* orthorhombic HfVO4 (space group Pmn21, #31), neutral vanadium-on-Hf antisite, supercell of 24 atoms: PBEsol+U net spin moment of the cell 5 μB, largest spin moment on one atom 1.683 μB
* orthorhombic MnNiF4 (space group Cmmm, #65), neutral missing F atom (v_F) (next to 1 Mn and 2 Ni), supercell of 24 atoms: LDA (remark: not the ground state) net spin moment of the cell 26.99 μB, largest spin moment on one atom 4.863 μB
* monoclinic GeSi2N4 (space group Pm, #6), neutral missing Ge atom (v_Ge) (site 2 of 2), supercell of 28 atoms: PBE+D3 net spin moment of the cell 3.999 μB, largest spin moment on one atom 0.357 μB
* ZnGeN2 (space group R-3m), neutral Zn vacancy, 28-atom cell: r²SCAN+rVV10 (remark: doubtful: the moment doesn't fit the electron count, so bands are partly filled on this k-mesh) net spin moment of the cell 0.941 μB, largest spin moment on one atom 0.056 μB
* NiSi3P4 (space group I-42m), neutral Ni-on-P antisite, 32-atom cell: WC (remark: doubtful) net spin moment of the cell 0.436 μB, largest spin moment on one atom 0.161 μB
* hexagonal Ga2AlN3 (space group P63mc, #186), neutral missing N atom (v_N) (next to 4 Ga), supercell of 48 atoms: PBEsol (remark: doubtful) net spin moment of the cell 0.188 μB, largest spin moment on one atom 0.009 μB
* orthorhombic Y2Sc2AlPN4 (space group Imm2, #44), neutral missing Sc atom (v_Sc) (6-fold site), supercell of 30 atoms: PBEsol (remark: doubtful) net spin moment of the cell 0.929 μB, largest spin moment on one atom 0.177 μB
* tetragonal PbCdPF (space group P4/nmm, #129), neutral Pb-on-P antisite (Pb_P), supercell of 32 atoms: r²SCAN+rVV10 (remark: doubtful) net spin moment of the cell 0.333 μB, largest spin moment on one atom 0.060 μB
* trigonal Ga5AlAs6 (space group P3m1, #156), neutral Al-on-As antisite (Al_As) (site 5 of 6), supercell of 36 atoms: LDA (remark: doubtful: the moment doesn't fit the electron count, so bands are partly filled on this k-mesh) net spin moment of the cell 0.875 μB, largest spin moment on one atom 0.213 μB
* InGaSe2 (space group P-3m1), Fe substituting for Ga, under -1.2% of biaxial strain in the (0001) plane, 25% Fe: PBE+D3(BJ) (remark: doubtful: the moment doesn't fit the electron count, so bands are partly filled on this k-mesh) net spin moment of the cell 1.969 μB, largest spin moment on one atom 1.707 μB
* tetragonal ordered Sc0.75In0.25N (space group P4/mmm, #123), Zn-for-In substitution (Zn_In), 1 of 4 replaced: PBE (remark: doubtful) net spin moment of the cell 0.261 μB, largest spin moment on one atom 0.049 μB
* hexagonal LiNa2CuSe2 (space group P-6m2, #187), Cl-for-Se substitution (Cl_Se) (next to 3 Li), doped with 12.5% chlorine: PBE+D3(BJ) (remark: doubtful) net spin moment of the cell 0.000 μB, largest spin moment on one atom 0.000 μB